compound	symmetry	system	expt.	functional	remark	result
potassium scandium hafnium oxide (KScHf₂O₆)	Pmm2	-	-	HSE	-	calculated band gap 5.16 eV
LiOsO3	R-3c	Re substituting for Os, 1 in 8	-	r²SCAN	-	density of states within about 0.4 eV of the Fermi level 0.530 states/eV per atom
Ba-Sr compound Ba₄Sr	-	thin (100)-oriented layer, about 11 Å thick ({210} on the underlying cubic axes), with Ca for the outermost Ba	-	MS2	-	density of states within about 0.2 eV of the Fermi level 1.148 states/eV per atom
Cu-Zn compound CuZn	R3̄m	(101̄0) face, 6.0 Å film	-	GGA-PBEsol	-	work function 4.52 eV
SnSiO₄	Cmmm	-	-	MACE-MPA-0 (machine-learned potential)	-	bulk modulus 227 GPa
TaSSe	P3m1	-	-	PBE+D3(BJ)	doubtful	density of states within about 0.4 eV of the Fermi level 0.636 states/eV per atom
SnGeSSe	Pmc2₁	two-dimensional crystal, 2 layers	-	rev-vdW-DF2	-	hole mass (harmonic mean over directions) 0.482 m_e
GeIn₂Te₄	R3m	two-dimensional crystal, 2 layers	-	DFT-LDA	-	density of states within about 0.2 eV of the Fermi level 0.245 states/eV per atom
sodium chloride	-	thin (001)-oriented layer, about 14 Å thick, with Li for the outermost Na	-	HSE06@PBE	-	calculated smallest direct gap 6.383 eV
Mg5CdSeTe5	Cm	-	-	MACE-MPA-0+D3(BJ) (machine-learned potential)	-	shear modulus (Hill average) 12.08 GPa; Young's modulus (Hill average) 32.96 GPa; highest zone-centre vibration of the computed cell 275.5 cm⁻¹; energy of mixing from Cd6SeTe5 and Mg6SeTe5 in the Cm structure 6.455 meV/atom
rock-salt hafnium nitride	Fm3̄m	(001) face, 9.1 Å film	-	GGA-PBEsol	-	density of states within about 0.2 eV of the Fermi level 0.473 states/eV per atom
Ni-Fe compound NiFe	C2/m	(100) face, 4.1 Å film	-	r²SCAN	-	work function 4.70 eV
InGa₂P₂As	Imm2	-	-	HSE06@PBE	-	calculated smallest direct gap 1.510 eV
cinnabar (mercury sulfide)	-	(101̄0) face, 11.9 Å film	HgS (phase not stated): ionisation energy = 5.9 eV (photoelectric threshold)	optB86b-vdW	-	ionization potential 6.03 eV
Ag-Cu-Sn compound AgCu₂Sn	Cmcm	(001) face, 8.8 Å film	-	DFT-LDA	-	density of states within about 0.2 eV of the Fermi level 0.303 states/eV per atom
lithium magnesium manganese oxide (Li₂MgMn₃O₈)	R3̄m	neutral oxygen monovacancy (VO) (next to 1 Li and 3 Mn), 28-atom cell, from the pure elements	-	r²SCAN	doubtful: it includes the strain energy of another functional's geometry	defect formation energy 4.26 eV
SnGeSi2O8	P1	-	-	SevenNet-0 (machine-learned potential)	-	energy of formation -2.17 eV per atom
iron bismuth selenide (FeBi₂Se₄)	R3̄m	two-dimensional crystal, 2 layers	-	rev-vdW-DF2	-	calculated band gap 0.00 eV
L12 PdAu₃	-	neutral palladium monovacancy (VPd), 32-atom cell	-	GGA-PBE	-	density of states within about 0.4 eV of the Fermi level 0.378 states/eV per atom
vanadium tin molybdenum oxide (V₂SnMoO₈)	Immm	-	-	PET-OMat-S (machine-learned potential)	-	volume 11.3 Å³ per atom
copper(I) chloride	-	thin (110)-oriented layer, about 9 Å thick	-	PBE+D3(BJ)	-	electron affinity 4.02 eV
wurtzite GaAs	P63mc	(11-20) surface, 12.0 Å film	-	GGA-PBEsol	-	mean distance to the nearest neighbour 2.443 Å; distance between the film's outermost nuclei 10.45 Å; shortest distance between two atoms 2.416 Å
W-Mo compound W₆Mo	R3̄	-	-	EAM (force field)	-	shear modulus (Hill average) 154.2 GPa; Young's modulus (Hill average) 395.6 GPa; elastic constant C11 507.8 GPa; elastic constant C12 200.2 GPa; elastic constant C13 199.8 GPa; elastic constant C33 510.0 GPa
niobium vanadium oxide (NbVO₅)	Cc	nitrogen dopant on an oxygen site (N_O) (site 5 of 5), 5% N	-	GGA-PBE	-	net spin moment of the cell 0.999 μB
indium phosphide	-	(110) face, 4.2 Å film	electron affinity = 4.38 eV (single crystal, (110) face, photoelectric threshold minus gap)	r²SCAN	-	electron affinity 3.52 eV
ScBi₃O₄Se₂	Amm2	-	-	DFT-LDA	-	mean electron mass 0.53 electron masses
Mg6CdZnO8	P2/m	-	-	MACE-MPA-0 (machine-learned potential)	-	shear modulus (Hill average) 82.72 GPa; Young's modulus (Hill average) 208.9 GPa; Poisson's ratio (Hill average) 0.263
InGaSeTe	R3m	two-dimensional crystal, 1 layer	-	PBE+D3(BJ)	-	energy of formation -0.28 eV per atom
face-centered cubic cobalt	-	(110) face, 5.0 Å film	Co (fcc, Fm-3m): work function = 5 eV	r²SCAN	-	work function 4.49 eV
YIn2N3	Immm	-	-	SevenNet-l3i5 (machine-learned potential)	-	volume 13.7 Å³ per atom
Ba3SrTaNbO9	P3m1	-	-	MACE-MPA-0+D3(BJ) (machine-learned potential)	-	volume 15.8 Å³ per atom
niobium carbide	P6₃/mmc	(101̄0) face, 10.8 Å film	-	r²SCAN	-	density of states within about 0.2 eV of the Fermi level 0.449 states/eV per atom